| formula | case | functional | remark | pseudocubic short-axis length [angstrom] | pseudocubic lattice parameter bpc, with apc ≤ bpc ≤ cpc [angstrom] | longest pseudocubic lattice parameter [angstrom] |
|---|---|---|---|---|---|---|
| yttrium-doped ZrO₂, monoclinic P21/c polymorph, 6.25% cation-site substitution, 1.56% of O sites vacant as compensation | -1% biaxial strain relative to the polar phase's (001) plane, lowest-energy orientation for this phase, one Zr₃₀Y₂O₆₃ SQS cell | r2SCAN+rVV10 | not checked against measurements | 5.026 | 5.228 | 5.352 |